Computed values

Compound & System & Method & Remark & Segregation energy at the most stable site, relative to a substitutional site in bulk TiSi$_{2}$ (negative = favorable segregation) [eV] \\
\hline
substitutional Ti on a Si site at the C54 TiSi$_{2}$(001)/N-terminated wurtzite AlN(000$\bar{1}$) coincidence interface & one antisite defect in every 0.79 nm², 4:9 surface cells coincident, 0.1° twist, AlN lattice strained by 2.5% and 1.9%, axes ordered from a (shortest) to c (longest) & r2SCAN meta-GGA & not checked against measurements; an idealized interface, with no sites tried inside the AlN & -2.39 \\